Computed values

Within rev-vdW-DF2, the band of the Si-O stretch of O bonded to three La and Si (mixed with the symmetric N-C stretch of CH3 bonded to N; the higher in wavenumber of 2 such; one mode per cell) at the reacting site after the step SiMe3(NMe2) → SiMe3* + NMe2* on bare hexagonal La2O3(0001) (1.2 nm² cell) (remark: the product may have lower forms) is found to have a ⟨d⟩ of the stretching bonds of 1.672 Å. A C atom (in C2H5OSb; bonded to 3 H and C) of the adsorbed product of the step O-Sb(OEt)2* + H → O-Sb(OEt)* + EtOH (earlier: Sb(OEt)3 binds at O-H and loses OEt as EtOH) on low-cristobalite SiO2 (101) facet terminated by single silanols at 4.9/nm² (areal coverage of 0.61 per square nanometer) was studied in PBEsol ΔSCF on r²SCAN+rVV10 geometries (remark: not checked against measurements; the product may have lower forms; less sure, as electrons probably drifted into a level that the hole pulls down), where its core-level C 1s binding-energy shift (relative to C bonded to 3 H and C in gaseous Sb(OEt)3) equals -0.45 eV. Within DFT-PBEsol, perovskite SrZrO3 with 1 Bi_Sr and 1 Li_Sr substitutions in 8 formula units (cell relaxed to zero stress, most favorable configuration found, in space group Pm, pseudocubic coordinate system with a ≤ b ≤ c) (remark: not checked against measurements; includes local shifts around the defects) is found to have an average a-axis polar displacement of zirconium atoms of 0.000 Å, an average b-axis polar displacement of zirconium atoms of 0.035 Å and an average c-axis polar displacement of zirconium atoms of 0.037 Å. The V_{Al}-Zr_{Al} associate in AlN (aluminum nitride) (charge +1, spin 3/2, about Cs symmetry, nucleus: Al with 4 N at 1.88 to 1.89 Å, 1.89 Å from the atom with the most spin, mean of 2 alike) was studied in PBEsol on HSE06 geometries (remark: the ground state is unsure), where its ²⁷Al CQ equals 3.64 MHz and its net unpaired spin inside the atomic Voronoi polyhedron equals 0.005 electrons. (Sc + Cl)-doped rutile TiO2 (16-f.u. cell, 1 Ti replaced with Sc, 1 O replaced with Cl) (energetically most favorable arrangement found, stress-free monoclinic cell (Cm)) was studied in HSE06 on r²SCAN+rVV10 geometries (remark: not checked against measurements; the rutile cell can't hold a distortion that may lower it), where its theoretical band-gap energy equals 3.50 eV. Within DD-PBE0 on HSE06 geometries, the V_{Al}-N_{O} associate in theta-alumina (charge +1, spin 1/2, on the Al site with 4 O at a mean 1.77 Å and the O site with 3 Al at a mean 1.83 Å, about C1 symmetry, nucleus: O with 3 Al at 1.76 to 1.89 Å, 2.48 Å from the atom with the most spin) is found to have an a_iso(¹⁷O) of -4.83 MHz, an anisotropic ¹⁷O hyperfine coupling constant b (A∥ = a + 2b) of -1.90 MHz, a ¹⁷O quadrupolar coupling constant CQ of 3.03 MHz and a net unpaired spin inside the atomic Voronoi polyhedron of 0.008 electrons. the reaction Hf(NH2)CpCl2* + H* → Hf(NH2)CpCl* + HCl* on Hf/N-terminated HfN(100) was studied in optB88-vdW//rev-vdW-DF2 (remark: the same calculation in rev-vdW-DF2 missed its lab check; freeing the products takes more than this barrier; only an estimate, as no saddle converged; a reactant or product has no intact minimum), where its activation barrier with respect to the separately adsorbed reactants equals 2.30 eV. Within HSE06 on r²SCAN geometries, an O atom (neighbours Zn at 2.00 Å (which has 4 O), Zn at 2.01 Å (4 O), Zn at 2.05 Å (4 O), Zn at 2.06 Å (4 O); 2.86 Å from the defect) at an O vacancy (charge +2; the missing O was bonded to 1 Ga and 3 Zn; nearest metals Zn at 2.2 Å, Zn at 2.4 Å, Zn at 2.8 Å, Ga at 2.9 Å and Ga at 3.1 Å) in a-Ga-Zn-O (cation ratio Ga:Zn = 1:5) (remark: such values missed their lab check; a learned potential made the glass; includes a lasting rearrangement of the glass) is found to have a C_Q (e²qQ/h) of ¹⁷O of -0.90 MHz and an asymmetry parameter of the nuclear quadrupole interaction of 0.63. Off-center O_Ir paired with off-center S_Ir in Ir (iridium) (Fm-3m, cubic) (supercell of 108 sites, O and S 2.11 Å apart on sites 2.72 Å apart, no host atom adjacent to both, 2 Ir around O, 4 Ir around S) was studied in DFT-r2SCAN, where its shortest sulfur-iridium distance equals 2.33 Å and its off-center displacement of S equals 0.65 Å. The Nb_{Zr}-Ga_{Zr} associate in monoclinic zirconia (P2_1/c, monoclinic) (charge +1, spin 1/2, about C1 symmetry, nucleus: Ga with 6 O at 1.91 to 2.15 Å, part of the defect, 2.15 Å from the atom with the most spin) was studied in PBEsol on HSE06 geometries (remark: a lower, rearranged state exists; the isotropic part lacks core polarization), where its isotropic hf interaction constant a of ⁶⁹Ga equals -50.9 MHz and its dipolar hyperfine coupling T(⁶⁹Ga) (A∥ = A_iso + 2T) equals -0.80 MHz. bulk AlSb (F-43m) in which Cd substitutes for 6.25% of the Al (N_Cd = 1.1×10²¹ cm⁻³) (ordered doping with neutral centers, lattice parameters constrained to undoped r2SCAN+rVV10 values, excluding spin-orbit coupling) was studied in DFT-r2SCAN (remark: not checked against measurements), where its doping-induced shift of the lowest sublevel of the split valence band edge equals -0.663 eV, its spectral weight carried by the lowest component of the split valence band maximum equals 8 %, its Ev(doped) − Ev(undoped) for the second-lowest sublevel of the split edge equals 0.164 eV and its VBM spectral weight (second split component from the bottom) equals 90 %. Within DD-PBE0 on HSE06 geometries, Rh on Ga's site in β-Ga2O3 (C2/m) (charge +2, spin 1, on the Ga site with 6 O at a mean 2.00 Å, about Cs symmetry, nucleus: Ga with 6 O at 1.91 to 2.10 Å, 3.12 Å from the atom with the most spin, mean of 2 alike) is found to have a ⁶⁹Ga quadrupole coupling constant of 16.3 MHz and a net unpaired spin inside the atomic Voronoi polyhedron of -0.003 electrons. a (001)-oriented SrTiO3/SrHfO3 perovskite superlattice (3/1 layers, relaxed at zero stress, Pc, referred to pseudocubic axes, a ≤ b) was studied in DFT (LDA) (remark: not checked against measurements; functionals disagree on how polar it is; omits the quantum motion that keeps real SrTiO3 non-polar), where its average a-axis polar displacement of titanium atoms equals 0.020 Å, its average b-axis polar displacement of titanium atoms equals 0.020 Å and its average c-axis polar displacement of titanium atoms equals 0.001 Å. Within G0W0@ωB97X-D3(BJ)//ωB97X-D3(BJ), gaseous SnMe2Et (name: ethyldimethyltin) (remark: not checked against measurements) is found to have a binding energy of occupied level 1, counted from the highest, with levels of like energy grouped of 7.4 eV, a binding energy of occupied level 2, counted from the highest, with levels of like energy grouped of 9.4 eV, a binding energy of occupied level 3, counted from the highest, with levels of like energy grouped of 9.8 eV, a binding energy of occupied level 4, counted from the highest, with levels of like energy grouped of 10.2 eV, a binding energy of occupied level 5, counted from the highest, with levels of like energy grouped of 12.6 eV and a binding energy of occupied level 6, counted from the highest, with levels of like energy grouped of 13.0 eV. Cr_{B} in BN (boron nitride) (F-43m, cubic) (charge +1, spin 1, about Td symmetry, nucleus: B with 4 N at 1.54 to 1.57 Å, 2.62 Å from the atom with the most spin, mean of 12 alike) was studied in DFT-HSE06 (remark: in a test radical the isotropic part was over 25% off the all-electron value), where its isotropic hyperfine parameter a for ¹¹B equals 7.09 MHz and its A_dip(¹¹B) (A∥ = A_iso + 2A_dip) equals 1.59 MHz. The Y_{Hf}-W_{Hf} associate in monoclinic hafnium oxide (charge -1, spin 1, about C1 symmetry, nucleus: O with 2 Hf at 2.04 to 2.10 Å and 1 W at 2.07 Å, 2.07 Å from the atom with the most spin) was studied in DFT-HSE06, where its l = 1 component of the spin population in the atom's PAW sphere equals 0.022 electrons. An ordered monolayer of the amine C18H39N (R-NH2 → RNH2*, R = octadecyl) on bare tetragonal SrTiO3(001), TiO2-ended (3.3 molecules per nm², 1 per cell) was studied in optB88-vdW on rev-vdW-DF2 geometries (remark: this kind of calculation missed its lab check; such changes were mostly too negative), where its work function change upon coating (vacuum level shift, no band bending) equals -2.09 eV. the transition state for the gas-phase protolysis reaction SiBr4 + CH3SH → SiBr3SCH3 + HBr (singlet-state reaction) was studied in ωB97X-D3(BJ), where its imaginary-mode wavenumber (magnitude) equals 373 1/cm and its overall charge on the first reactant's atoms by Hirshfeld (stockholder) partitioning equals -0.32 e. Within r²SCAN+rVV10, an O vacancy near the interface of SiO2 on Si0.75Ge0.25(001) strained to Si (0.9 Å into the Si0.75Ge0.25 from interface 1, total charge 0, reaction: Si-Si + H2O → Si-OH + H-Si) (remark: one path at one site in one model; the bonds that change differ from those named; the reactants have a lower arrangement; not checked against measurements) is found to have a barrier for the forward reaction of 0.35 eV and an energy of reaction (final minus initial state) of -1.12 eV. The Sb_{Si}-P_{Ge} associate in zinc-blende Si0.5Ge0.5 (an ordered alloy, charge +1, spin 1/2, about C3v symmetry, nucleus: Ge with 4 Si at 2.39 to 2.40 Å, 8.19 Å from the atom with the most spin, mean of 3 alike) was studied in PBEsol on HSE06 geometries, where its net unpaired spin inside the atomic Voronoi polyhedron equals 0.015 electrons. CH3C(ads) → CH3(ads) + C(ads) on mixed-terminated (Al/Ru) RuAl(110) was studied in rev-vdW-DF2 (remark: not checked against measurements), where its ΔrE for separately adsorbed species equals 0.54 eV. SiBr2CH3(ads) on the mixed Sc–Si termination of ScSi(010) (unit cell edges c < a < b) was studied in r²SCAN+rVV10//rev-vdW-DF2 (remark: the same calculation in rev-vdW-DF2 missed its lab check; some starts fell apart, so it may be short-lived), where its formation energy referenced to gas-phase CH4, SiH4, HBr and H2 equals -3.28 eV. The etch step (*N)2(*NH)SiF + HF(g) + H2O(g) → (*N)2SiF2···*NH2 + H2O(g) (HF adding across the Si-N back bond (to *NH), with H2O as the proton's relay; biaxially strained by -4%) on β-Si3N4(0001) with 6.0 NH2 and 6.0 NH per nm² (1.38 nm² cell) was studied in transition-state theory on r²SCAN+rVV10 (remark: this method missed its lab check on barriers; other bonds change too; the products lie above the transition state), where its log₁₀ of the surface reaction rate constant k (s⁻¹) from the adsorbed state at 25 °C equals -12.8, its log₁₀ of the surface reaction rate constant k (s⁻¹) from the adsorbed state at 250 °C equals -2.1 and its log₁₀ of the surface reaction rate constant k (s⁻¹) from the adsorbed state at 600 °C equals 3.6. An ordered monolayer of the sulfonic acid C4H10O3S (R-SO3H → RSO3* + H*, R = butyl, H* on a surface anion) on bare wurtzite ZnO(10-10) was studied in optB88-vdW on rev-vdW-DF2 geometries (remark: not checked against measurements; a small difference, which magnifies errors), where its energy change per molecule added on taking the packing density from 2.39 to 2.98 per nm² (negative if energy is released) equals -3.7 eV and its energy change per molecule added on taking the packing density from 2.98 to 3.98 per nm² (negative if energy is released) equals -2.1 eV. Within r²SCAN+rVV10, the reaction Ti-O + NH3 → Ti-NH2 + H-O of one molecule with one Ti-O bond in a-TiSi2O6 (for cleavage of one 1.82 Å bond selected for a low transition-state energy, where the attacked Ti has 4 O neighbors and the departing O has 2 Ti neighbors, with an Ti–O–Ti angle of 131°) (remark: a learned potential made the glass; other bonds change too; a higher saddle may lie on the way) is found to have a transition-state ΔZPE with respect to the free molecule and the bare glass of -0.04 eV. [Sr(C4H4O6)(OH)(H2O)5]- in aqueous media (distorted pentagonal bipyramidal, singlet, ligand bound by 1 carboxyl O, protonated at alcohol O ×2; ligand, in any protonation state: L-tartrate) was studied in B3LYP-D4/C-PCM with no outer waters, where its O-H bond distance (most positive H) equals 0.970 Å, its ZPE equals 575.9 kJ mol⁻¹ and its CN(Sr) equals 7. N replacing O near the interface of an amorphous Al2O3 layer on amorphous In3GaZn2O8 (site in the amorphous In3GaZn2O8 film, 2.4 Å off interface 1, bonds to 2 gallium and 1 zinc) was studied in DFT-HSE06 (remark: one site in one model), where its total spin magnetic moment (q = +3) equals 2 Bohr magnetons, its closest-neighbor bond length of the N atom, to O, charge state +3 equals 1.214 Å, its IAO charge of the N atom, charge state +3 equals -0.16 e and its Hirshfeld spin on the main spin-bearing atom, O, q = +3 equals 0.82 Bohr magnetons. Within rev-vdW-DF2 with HSE06 band edges, Ir_{Pb} in macedonite (lead titanate) (using elemental reference phases for the atomic chemical potentials) (remark: not checked against measurements) is found to have a formation energy for EF in the middle of the band gap of 3.44 eV and an equilibrium charge state for a mid-gap Fermi level of -1 e. An O atom (bonded to 2 Ga and 1 Zn; 2.94 Å from the defect) at interstitial H (charge -1; as a hydroxyl; nearest metals Ga at 2.5 Å, Zn at 2.5 Å, Zn at 2.5 Å, Zn at 2.6 Å and Ga at 2.7 Å) in a-Ga-Zn-O (cation ratio Ga:Zn = 2:1) was studied in LAK on r²SCAN geometries (remark: such values missed their lab check; a learned potential made the glass; metals trap two of the electrons; includes a lasting rearrangement of the glass), where its C_Q (e²qQ/h) of ¹⁷O equals 5.20 MHz. Within DFT-r2SCAN, Zn_{Sn} in rutile tin dioxide (spin-polarized, total moment 2 μB at charge state 0 and 1 μB at charge state -1) (remark: the same atoms are lower as another defect; this method missed its lab check) is found to have a (−/0) defect level above the top of the valence band of 0.18 eV and a (−/0) defect level below the bottom of the conduction band of 1.60 eV. adsorbed Ni(CO)4 on NiAl(110) (mixed Al/Ni termination, CO precoverage 4.3 nm⁻²) (0.94 nm² surface supercell) was studied in rev-vdW-DF2 (remark: this method missed its lab check on clean surfaces; an adsorbed state may be short-lived; it may split as it lands), where its chemisorption or physisorption energy (negative if bound) equals -1.40 eV and its coverage-induced change in adsorption energy from the clean surface (positive if weaker) equals 0.32 eV. a 3-layer stack of α-In2Se3-type Ga2Se3 (fourfold side down) in AbBcA BcCaB CaAbC stacking (stacking listed bottom to top, anions in uppercase) was studied in DFT (LDA) (remark: not checked against measurements; rough, as the gap is nearly or fully closed), where its ΔV (top vacuum − bottom vacuum) equals -2207.3 mV and its 2D polarization Pz (+z upward, normal to the layers) equals -19.544 pC/m.